DFT results

Calculations on a Zn atom (bonded to 5 O; 3.95 Å from the defect) at an O vacancy holding one H (charge +1; as H on metal; the missing O was bonded to 2 In and 2 Zn; nearest metals Zn at 2.0 Å, In at 2.2 Å, Zn at 2.2 Å, In at 2.3 Å and Ga at 3.7 Å) in amorphous In-Ga-Zn oxide (In:Ga:Zn = 5:1:6) with r2SCAN (remark: such values missed their lab check; a learned potential made the glass) yield a nuclear quadrupole coupling constant C_Q of ⁶⁷Zn of 22.2 MHz and a quadrupole asymmetry parameter η of 0.84.
Calculations on a Zn atom (bonded to 4 O; 3.01 Å from the defect) at interstitial H (charge -1; as H on metal; nearest metals In at 1.8 Å, In at 2.0 Å, Zn at 3.0 Å, Zn at 3.0 Å and Zn at 3.2 Å) in amorphous 1:1:4 indium-gallium-zinc oxide with LAK on r²SCAN geometries (remark: such values missed their lab check; a learned potential made the glass; usually not the lowest form at this charge; includes a lasting rearrangement of the glass) yield a nuclear quadrupole coupling constant C_Q of ⁶⁷Zn of 21.7 MHz.
With r2SCAN, we obtain for a Zn atom (bonded to 4 O; 3.91 Å from the defect) at an O vacancy (charge 0; the missing O was bonded to 2 In, 1 Ga and 1 Zn; nearest metals Ga at 2.0 Å, Zn at 2.5 Å, In at 2.6 Å, In at 2.9 Å and Zn at 3.3 Å) in amorphous InGaZnO<sub>4</sub> with a low mass density of 4.75 g cm⁻³ (remark: such values missed their lab check; a learned potential made the glass) a nuclear quadrupole coupling constant C_Q of ⁶⁷Zn of 23.0 MHz and a quadrupole asymmetry parameter η of 0.88.
Calculations on a Zn atom (bonded to 4 O at 1.93 to 2.09 Å) in amorphous In-Zn-O with In:Zn = 1:2 (quenched sample no. 1, free of defects) with HSE06 on r²SCAN geometries (remark: such values missed their lab check; a learned potential made the glass) yield a nuclear quadrupole coupling constant C_Q of ⁶⁷Zn of 22.6 MHz.
Calculations on a Zn atom (bonded to 4 O; 3.85 Å from the defect) at an O vacancy holding one H (charge -1; as H on metal; the missing O was bonded to 4 Zn; nearest metals Zn at 1.4 Å, Zn at 1.6 Å, Zn at 1.8 Å, Zn at 2.2 Å and Zn at 3.6 Å) in amorphous Ga-Zn-O with Ga:Zn = 1:5 with LAK on r²SCAN geometries (remark: such values missed their lab check; a learned potential made the glass; metals trap two of the electrons, and in HSE06 such forms are almost never as stable as charge +1; the sign means little, as η is near 1) yield a nuclear quadrupole coupling constant C_Q of ⁶⁷Zn of 35.5 MHz.
With r2SCAN, we obtain for a Zn atom (bonded to 4 O; 1.87 Å from the defect) at an O vacancy (charge +2; the missing O was bonded to 3 In and 1 Zn; nearest metals Zn at 1.9 Å, In at 2.1 Å, In at 2.4 Å, In at 2.9 Å and In at 3.3 Å) in amorphous In-Zn-O with In:Zn = 2:1 (remark: such values missed their lab check; a learned potential made the glass; includes a lasting rearrangement of the glass) a nuclear quadrupole coupling constant C_Q of ⁶⁷Zn of -11.4 MHz and a quadrupole asymmetry parameter η of 0.80.
With HSE06 on r²SCAN geometries, we obtain for a Zn atom (bonded to 5 O; 3.14 Å from the defect) at an O vacancy (charge 0; the missing O was bonded to 3 Ga; nearest metals Ga at 1.5 Å, Ga at 1.7 Å, Ga at 2.7 Å, Zn at 3.1 Å and Zn at 3.2 Å) in amorphous Ga-Zn-O with Ga:Zn = 1:1 (remark: such values missed their lab check; a learned potential made the glass) a nuclear quadrupole coupling constant C_Q of ⁶⁷Zn of 13.1 MHz.
With r2SCAN, we obtain for a Zn atom (bonded to 5 O; 3.51 Å from the defect) at an O vacancy holding one H (charge -1; as H on metal; the missing O was bonded to 1 In, 1 Ga and 2 Zn; nearest metals Ga at 1.9 Å, Zn at 2.0 Å, Zn at 2.3 Å, In at 2.9 Å and Zn at 3.5 Å) in amorphous 1:3:6 indium-gallium-zinc oxide (remark: such values missed their lab check; a learned potential made the glass; it may ionize in a larger cell; metals trap two of the electrons, and in HSE06 such forms are almost never as stable as charge +1) a nuclear quadrupole coupling constant C_Q of ⁶⁷Zn of -17.4 MHz and a quadrupole asymmetry parameter η of 0.87.
Calculations on a Zn atom (bonded to 4 O at 1.91 to 2.20 Å) in amorphous In-Ga-Zn oxide (In:Ga:Zn = 1:2:1) (defect-free, quenched sample 2) with LAK on r²SCAN geometries (remark: such values missed their lab check; a learned potential made the glass) yield a nuclear quadrupole coupling constant C_Q of ⁶⁷Zn of 29.1 MHz.
Calculations on a Zn atom (bonded to 4 O; 3.65 Å from the defect) at an O vacancy (charge +2; the missing O was bonded to 2 In, 1 Ga and 1 Zn; nearest metals In at 2.0 Å, Zn at 2.3 Å, Ga at 2.3 Å, In at 2.7 Å and In at 3.4 Å) in amorphous 4:2:3 indium-gallium-zinc oxide with r2SCAN (remark: such values missed their lab check; a learned potential made the glass; the structure isn't a minimum in HSE06) yield a nuclear quadrupole coupling constant C_Q of ⁶⁷Zn of 30.2 MHz and a quadrupole asymmetry parameter η of 0.38.
With r2SCAN, we obtain for a Zn atom (bonded to 5 O; to 4 O without the defect; 2.57 Å from the defect) at interstitial H (charge +1; as a hydroxyl; nearest metals Zn at 2.4 Å, Zn at 2.5 Å, Zn at 2.6 Å, Zn at 2.6 Å and Zn at 2.7 Å) in amorphous In-Zn-O with In:Zn = 1:5 (remark: such values missed their lab check; a learned potential made the glass; includes a lasting rearrangement of the glass) a nuclear quadrupole coupling constant C_Q of ⁶⁷Zn of -12.6 MHz and a quadrupole asymmetry parameter η of 0.44.
Calculations on a Zn atom (neighbours O at 1.98, 2.06, 2.09 and 2.19 Å; H at 1.81 Å; nearest metal In at 3.15 Å; 1.81 Å from the defect) at interstitial H (charge -1; as H on metal; nearest metals Zn at 1.8 Å, In at 1.9 Å, Ga at 2.9 Å, Zn at 3.1 Å and In at 3.1 Å) in amorphous 3:2:1 indium-gallium-zinc oxide with LAK on r²SCAN geometries (remark: such values missed their lab check; a learned potential made the glass; usually not the lowest form at this charge; the sign means little, as η is near 1) yield a nuclear quadrupole coupling constant C_Q of ⁶⁷Zn of 6.2 MHz and a quadrupole asymmetry parameter η of 0.97.
Calculations on a Zn atom (bonded to 4 O; 3.35 Å from the defect) at an O vacancy holding one H (charge +1; as H on metal; the missing O was bonded to 1 Ga and 2 Zn; nearest metals Ga at 1.9 Å, Zn at 2.0 Å, Zn at 2.8 Å, Zn at 3.0 Å and Zn at 3.3 Å) in amorphous 2:1:1 indium-gallium-zinc oxide with HSE06 on r²SCAN geometries (remark: such values missed their lab check; a learned potential made the glass) yield a nuclear quadrupole coupling constant C_Q of ⁶⁷Zn of -11.6 MHz.
Calculations on a Zn atom (bonded to 4 O; 2.97 Å from the defect) at an O vacancy (charge +2; the missing O was bonded to 4 In; nearest metals In at 2.1 Å, In at 2.3 Å, In at 2.3 Å, In at 2.6 Å and Zn at 3.0 Å) in amorphous In-Zn-O with In:Zn = 1:1 with r2SCAN (remark: such values missed their lab check; a learned potential made the glass) yield a nuclear quadrupole coupling constant C_Q of ⁶⁷Zn of -12.8 MHz and a quadrupole asymmetry parameter η of 0.82.
With r2SCAN, we obtain for a Zn atom (bonded to 4 O; 3.46 Å from the defect) at an O vacancy holding two H (charge 0; as two H on metals; the missing O was bonded to 1 In and 3 Zn; nearest metals Zn at 1.9 Å, Zn at 2.1 Å, In at 2.1 Å, Zn at 2.8 Å and Zn at 3.3 Å) in amorphous 3:1:1 indium-gallium-zinc oxide (remark: such values missed their lab check; a learned potential made the glass) a nuclear quadrupole coupling constant C_Q of ⁶⁷Zn of 45.9 MHz and a quadrupole asymmetry parameter η of 0.22.
Calculations on a Zn atom (bonded to 4 O; 2.18 Å from the defect) at interstitial H (charge +1; as a hydroxyl; nearest metals Zn at 2.2 Å, Ga at 2.5 Å, In at 2.6 Å, In at 2.9 Å and In at 2.9 Å) in amorphous 3:1:2 indium-gallium-zinc oxide with r2SCAN (remark: such values missed their lab check; a learned potential made the glass) yield a nuclear quadrupole coupling constant C_Q of ⁶⁷Zn of -16.8 MHz and a quadrupole asymmetry parameter η of 0.74.
With HSE06 on r²SCAN geometries, we obtain for a Zn atom (bonded to 4 O at 1.88 to 2.01 Å) in amorphous Ga-Zn-O with Ga:Zn = 5:1 (quenched sample no. 1, free of defects) (remark: such values missed their lab check; a learned potential made the glass; the sign means little, as η is near 1) a nuclear quadrupole coupling constant C_Q of ⁶⁷Zn of -30.5 MHz.
With r²SCAN with semicore states, we obtain for a Zn atom (bonded to 5 O at 2.02 to 2.22 Å) (the lower in coupling of 2 such) in amorphous In-Ga-Zn oxide (In:Ga:Zn = 4:1:1) (defect-free, quenched sample 4) (remark: such values missed their lab check; a learned potential made the glass) a nuclear quadrupole coupling constant C_Q of ⁶⁷Zn of -8.5 MHz.
Calculations on a Zn atom (bonded to 5 O; 2.82 Å from the defect) at interstitial H (charge -1; as a hydroxyl; nearest metals Zn at 2.3 Å, In at 2.5 Å, In at 2.8 Å, Zn at 2.8 Å and Ga at 3.1 Å) in amorphous 1:1:2 indium-gallium-zinc oxide with r2SCAN (remark: such values missed their lab check; a learned potential made the glass; it may ionize in a larger cell; metals trap two of the electrons, and in HSE06 such forms are almost never as stable as charge +1; includes a lasting rearrangement of the glass) yield a nuclear quadrupole coupling constant C_Q of ⁶⁷Zn of 15.7 MHz and a quadrupole asymmetry parameter η of 0.79.
With LAK on r²SCAN geometries, we obtain for a Zn atom (bonded to 2 O and 1 H; to 3 O without the defect; 1.51 Å from the defect) at an O vacancy holding one H (charge -1; as H on metal; the missing O was bonded to 1 In, 1 Ga and 1 Zn; nearest metals Zn at 1.5 Å, Ga at 1.6 Å, In at 2.4 Å, Ga at 3.1 Å and Zn at 3.3 Å) in amorphous 1:3:2 indium-gallium-zinc oxide (remark: such values missed their lab check; a learned potential made the glass; the structure isn't a minimum in HSE06; metals trap two of the electrons, and in HSE06 such forms are almost never as stable as charge +1; the sign means little, as η is near 1) a nuclear quadrupole coupling constant C_Q of ⁶⁷Zn of -17.6 MHz.
Calculations on a Zn atom (bonded to 4 O at 1.93 to 2.10 Å) in amorphous In-Zn-O with In:Zn = 1:3 (quenched sample no. 4, free of defects) with HSE06 on r²SCAN geometries (remark: such values missed their lab check; a learned potential made the glass) yield a nuclear quadrupole coupling constant C_Q of ⁶⁷Zn of -22.3 MHz.
With r²SCAN with semicore states, we obtain for a Zn atom (bonded to 4 O at 1.90 to 2.08 Å) (the higher in coupling of 2 such) in amorphous 2:1:2 indium-gallium-zinc oxide (quenched sample no. 4, free of defects) (remark: such values missed their lab check; a learned potential made the glass) a nuclear quadrupole coupling constant C_Q of ⁶⁷Zn of 18.6 MHz.
With HSE06 on r²SCAN geometries, we obtain for a Zn atom (bonded to 4 O; 2.67 Å from the defect) at interstitial H (charge -1; as a hydroxyl; nearest metals Zn at 2.7 Å, In at 2.8 Å, In at 2.8 Å, In at 2.8 Å and Zn at 2.9 Å) in amorphous In-Ga-Zn oxide (In:Ga:Zn = 5:1:3) (remark: such values missed their lab check; a learned potential made the glass; it may ionize in a larger cell; metals trap two of the electrons, and in HSE06 such forms are almost never as stable as charge +1; includes a lasting rearrangement of the glass; the sign means little, as η is near 1) a nuclear quadrupole coupling constant C_Q of ⁶⁷Zn of 16.8 MHz.